amorphous InGaZnO4 with 6.9 OH per nm², C atom (bonded to H, N and C; one of 2 alike) of intact adsorbed pyridine, coverage 0.86 per nm² by PBEsol ΔSCF on r²SCAN+rVV10 geometries (remark: not checked against measurements; one small patch, and a learned potential made the glass; the surface is metastable, as it has a lower form; a bond of the surface opens) => core-level C 1s binding-energy shift (relative to C bonded to H, N and C in gaseous pyridine) -0.49 eV